Crystal	System	Method	Remark	Result
gas-phase reaction La(hfac)3 + H2O → La(OH)(hfac)2 + Hhfac	hfac: hexafluoroacetylacetonato	PBE0-D3(BJ)	not checked against measurements	reaction enthalpy at 298 K 89.8 kJ/mol; reaction entropy at 298 K and 1 bar 54 J/(mol K)
gas-phase formation of MoF₅I and HF from MoF₆ and HI by protonolysis	-	PW6B95-D3(BJ)//ωB97X-D3(BJ)	the same calculation in ωB97M-V missed its lab check on transition metals' reaction enthalpies	reaction enthalpy at 298 K 27.9 kJ/mol
gas-phase reaction HfCp2Me2 + NH3 → HfCpMe2(NH2) + CpH	-	ωB97M(2)//PBE0-D3(BJ)	not checked against measurements	reaction enthalpy at 298 K 104.0 kJ/mol
the gas-phase reaction Al(N(CH3)2)2(MeCp) → Al(N(CH3)2)(CH3N)(MeCp) + CH3	-	optB88-vdW//PBE0-D3(BJ)	not checked against measurements	reaction enthalpy at 298 K 329.3 kJ/mol
ligand-exchange pathway from RuCl₄ + BH₃ to RuHCl₃ + BH₂Cl in the gas phase	-	r2SCAN-D4//ωB97X-D3(BJ)	not checked against measurements; a ground state's spin is unsure	reaction enthalpy at 298 K -72.9 kJ/mol
gas-phase reaction of Ru(CH₂CHCHCH₂)(CO)₂ with SiH₂Cl₂ giving the oxidative-addition product RuH(CH₂CHCHCH₂)(SiHCl₂)(CO)₂	-	r2SCAN-D4//ωB97X-D3(BJ)	the same calculation in ωB97M-V missed its lab check on transition metals' reaction enthalpies; a species has a lower, rearranged form; the path may end in a higher isomer of the product	reaction enthalpy at 298 K -112.9 kJ/mol
gas-phase protolysis Rh(CH2CHCH2)3 + HN(CH3)2 → Rh(CH2CHCH2)2(N(CH3)2) + CH3CHCH2	-	r2SCAN-D4//ωB97X-D3(BJ)	the same calculation in ωB97M-V missed its lab check on transition metals' reaction enthalpies	reaction enthalpy at 298 K 63.7 kJ/mol
gas-phase reaction Hacac → CH3C(OH)CHCO + CH3	Hacac: acetylacetone (enol)	r2SCAN-D4//PBE0-D3(BJ)	-	reaction enthalpy at 298 K 349.2 kJ/mol
gas-phase reaction Al(hfac)I2 → Al(hfac)I + I	hfac: hexafluoroacetylacetonate	ωB97M-V//PBE0-D3(BJ)	not checked against measurements	reaction enthalpy at 298 K 268.7 kJ/mol
gas-phase reaction Ir(MeCp)(chd) → Ir(chd) + MeCp	chd: 1,3-cyclohexadiene	r2SCAN-D4//PBE0-D3(BJ)	not checked against measurements	reaction enthalpy at 298 K 489.1 kJ/mol
the gas-phase reaction SiMe(OMe)3 + NH3 → SiMe(NH2)(OMe)2 + MeOH	-	PBE0-D3(BJ)	not checked against measurements	reaction enthalpy at 298 K 44.8 kJ/mol; reaction entropy at 298 K and 1 bar 21 J/(mol K)
the gas-phase reaction CH3CH(CH3)NCHCHNH → CH3CHCH3 + NHCHCHN	-	ωB97M(2)//PBE0-D3(BJ)	not checked against measurements	reaction enthalpy at 298 K 331.6 kJ/mol
gas-phase ligand exchange ScCp3 + Al(CH3)3 → Sc(CH3)Cp2 + Al(CH3)2Cp	-	PBE0-D3(BJ)//ωB97X-D3(BJ)	not checked against measurements	reaction enthalpy at 298 K 48.4 kJ/mol
gas-phase reaction Rh(hfac)(C2H4)2 + H2 → RhH(C2H4)2 + Hhfac	hfac: hexafluoroacetylacetonato	PBE0-D3(BJ)	not checked against measurements	reaction enthalpy at 298 K 139.0 kJ/mol; reaction entropy at 298 K and 1 bar 91 J/(mol K)
gas-phase reaction Al(CH3)2Br → Al(CH3)Br + CH3	-	PBE0-D3(BJ)	not checked against measurements	reaction enthalpy at 298 K 330.2 kJ/mol; reaction entropy at 298 K and 1 bar 149 J/(mol K)
gas-phase reaction of RhCl(CO) with N₂H₄ giving the oxidative-addition product Rh(NH₂)₂Cl(CO)	-	CCSD(T)//ωB97X-D3(BJ)	the same calculation in ωB97M-V missed its lab check on transition metals' reaction enthalpies	reaction enthalpy at 298 K -209.1 kJ/mol
gas-phase reaction Ag(OEt) → Ag(OH) + C2H4	-	ωB97M(2)//PBE0-D3(BJ)	not checked against measurements	reaction enthalpy at 298 K 55.8 kJ/mol
gas-phase reaction Se(OtBu)2 + NH3 → Se(NH2)(OtBu) + tBuOH	-	ωB97M(2)//PBE0-D3(BJ)	not checked against measurements	reaction enthalpy at 298 K 1.5 kJ/mol
gas-phase reaction Ru(chd)(CO)3 → Ru(CO)3 + chd	chd: 1,3-cyclohexadiene	PBE0-D3(BJ)	not checked against measurements	reaction enthalpy at 298 K 269.0 kJ/mol; reaction entropy at 298 K and 1 bar 206 J/(mol K)
gas-phase reaction AlH(CH3)2 → Al(CH3)2 + H	-	optB88-vdW//PBE0-D3(BJ)	not checked against measurements	reaction enthalpy at 298 K 346.4 kJ/mol
gas-phase reaction VEt4 + NH3 → VEt3(NH2) + C2H6	-	ωB97M-V//PBE0-D3(BJ) in PySCF	not checked against measurements	reaction enthalpy at 298 K -108.7 kJ/mol
gas-phase formation of WO₂(SiH₃)Cl and HCl from WO₂Cl₂ and SiH₄ by silylation	-	r2SCAN-D4//ωB97X-D3(BJ)	not checked against measurements	reaction enthalpy at 298 K 124.4 kJ/mol
gas-phase reaction Ru(Me-amd)2(CO)2 + H2 → RuH(Me-amd)(CO)2 + HMe-amd	Me-amd: N,N'-dimethylacetamidinato	r2SCAN-D4//PBE0-D3(BJ)	not checked against measurements	reaction enthalpy at 298 K 59.2 kJ/mol
gas-phase ligand exchange MoHCp(CO)3 + AlH3 → MoH2(CO)3 + AlH2Cp	-	PW6B95-D3(BJ)//ωB97X-D3(BJ)	not checked against measurements; a species has a lower, rearranged form	reaction enthalpy at 298 K 233.3 kJ/mol
gas-phase reaction InMe2(OtBu) → InMe2(OH) + Me2C=CH2	-	ωB97M-V//PBE0-D3(BJ)	not checked against measurements	reaction enthalpy at 298 K 59.6 kJ/mol; Gibbs energy of reaction at 298 K and 1 bar 5 kJ/mol; Gibbs energy of reaction at 500 K and 1 bar -34 kJ/mol; Gibbs energy of reaction at 700 K and 1 bar -73 kJ/mol
gas-phase reaction SiH2I2 → SiI2 + H2	-	ωB97M-V//PBE0-D3(BJ)	not checked against measurements	reaction enthalpy at 298 K 135.5 kJ/mol
gas-phase reaction RhF3 → RhF2 + F	-	CCSD(T)//PBE0-D3(BJ)	not checked against measurements; the program warned about an electronic state	reaction enthalpy at 298 K 207.6 kJ/mol
gas-phase reaction MoCl4 + NH3 → MoCl3(NH2) + HCl	-	PBE0-D3(BJ)	not checked against measurements	reaction enthalpy at 298 K 47.9 kJ/mol; reaction entropy at 298 K and 1 bar 16 J/(mol K)
gas-phase reaction Al(CH3CH(CH3)O)Cl2 → AlHCl2 + CH3C(CH3)O	-	RPBE//PBE0-D3(BJ)	not checked against measurements	reaction enthalpy at 298 K 125.7 kJ/mol
gas-phase reaction MoO2I2 → MoOI2 + O	-	r2SCAN-D4//PBE0-D3(BJ)	not checked against measurements	reaction enthalpy at 298 K 618.9 kJ/mol
gas-phase reaction PH2(iBu) → PH3 + Me2C=CH2	-	r2SCAN-D4//PBE0-D3(BJ)	not checked against measurements	reaction enthalpy at 298 K 77.9 kJ/mol
gas-phase reaction H2O + cyclo[OSiH2OSiH2OSiH2] → HOSiH2OSiH2OSiH2OH	second reactant: a molecular model of a siloxane ring of three Si; surface modeled: silica	r2SCAN-D4//ωB97X-D3(BJ)	not checked against measurements	reaction enthalpy at 298 K -24.0 kJ/mol